DFT results

AgAu3S2 (space group No. 12), in the unit cell of KAu3S2 / HSE06@PBE / calculated smallest direct gap 1.172 eV
Sr2YInSe5 (space group No. 36), in the unit cell of Ba2YInSe5 / r²SCAN / hole mass (harmonic mean over directions) 0.667 m_e